Computed values

BiTeO4 (#9), point defect V_Te^{0} (3-fold site), simulation box of 24 atoms by r2SCAN -> avg. 1NN radial relaxation around the defect (+ outward, − inward) -0.080 Å, largest displacement magnitude among host-lattice atoms 0.841 Å
Sr2ScTaO6 (#12), point defect Nb_Ta, 1 in every 4 substituted by DD-r2SCANH -> calculated largest gap near E_F 5.754 eV, calculated E_LUMO − E_HOMO 5.754 eV
CsTlCu2Ti2Se6 (#6) by r2SCAN -> volume per atom 25 Å3/atom
SrGe2P2 (#166) by r2SCAN+rVV10 -> volume per atom 22 Å3/atom
Mg3Y3Au2Cu (#157) by HSEsol -> density of states within about 0.4 eV of the Fermi energy 0.656 states/eV per atom
Zr4SiC2 (#63), point defect Cl_C, 1 in every 8 substituted by r2SCAN -> density of states within about 0.4 eV of the Fermi energy 0.422 states/eV per atom
ordered Hf0.5Ti0.5SSe (#10), free-standing 2D crystal, 2 layers thick by r2SCAN -> electron affinity (EA) 5.6 eV
CaAg2TeSe4 (#74), (110) surface plane, 14.1 Å thick film by PBEsol -> density of states within about 0.2 eV of the Fermi energy 0.342 states/eV per atom